Calculated properties

When the (100) surface plane of maleevite (BaSi₂B₂O₈) is calculated with r2SCAN meta-GGA, the VBM depth below vacuum is 6.91 eV. We ran r2SCAN meta-GGA on ScPdP(210) (space group Pnma) and found that its VBM depth below vacuum is 3.93 eV. We ran r2SCAN meta-GGA on Ga₂AlTe₃(20-1) (space group C2/m) and found that its VBM depth below vacuum is 5.28 eV. When the (-111) surface of KAlSi3O8 (space group P-1) is calculated with r2SCAN meta-GGA, the VBM depth below vacuum is 6.03 eV.